Calculated properties

Crystal  Symmetry  System  Theory  Remark  Result
intermetallic Pd<sub>2</sub>CuSn  P4/mmm  -  HSEsol  doubtful: the average over energy may be far from the value at the Fermi level itself, and can even change the other way  near-Fermi-level density of states (DOS, window half-width ≈ 0.4 eV) 0.304 states/eV per atom
intermetallic Mn<sub>3</sub>Fe<sub>2</sub>Co  -  film, in (010) orientation,, thickness: approx. 8 Å, indexing: ordered cell  r2SCAN meta-GGA  doubtful  near-Fermi-level density of states (DOS, window half-width ≈ 0.2 eV) 0.932 states/eV per atom; spin polarization near the Fermi level -14.99 %; highest spin moment of any atom 3.542 μB
Ca<sub>3</sub>W<sub>2</sub>N<sub>6</sub> (calcium tungsten nitride)  I4/mmm  (101) face, film thickness 7.6 Å  HISS+SOC  -  calculated energy gap 2.03 eV
KNa<sub>2</sub>VO<sub>4</sub> (potassium sodium vanadium oxide)  I-42m  (100) face, film thickness 5.7 Å  HSE06 hybrid DFT  -  specific surface energy 0.41 J m⁻²
Ti<sub>2</sub>VN<sub>3</sub> (titanium vanadium nitride)  P2<sub>1</sub>/m  -  optB88-vdW  -  calculated energy gap 0.00 eV
NaPdTl<sub>2</sub>F<sub>6</sub> (sodium palladium thallium fluoride)  I4/mmm  (100) face, film thickness 11.9 Å  r2SCAN+SOC  -  near-Fermi-level density of states (DOS, window half-width ≈ 0.2 eV) 0.508 states/eV per atom
Cs<sub>3</sub>GaP<sub>2</sub> (cesium gallium phosphide)  P2<sub>1</sub>/c  Si<sub>Ga</sub> (site 1 of 2), 1 out of 8  SevenNet-l3i5 (machine-learned potential)  -  energy of substitution -0.11 eV
lead hafnate (PbHfO<sub>3</sub>)  R3c  Al<sub>Pb</sub>, 1 out of 6  r2SCAN meta-GGA  -  doped-site bond distance d<sub>avg</sub>, averaged over the 6 nearest neighbours 2.007 Å; volume change per atom -4.846 %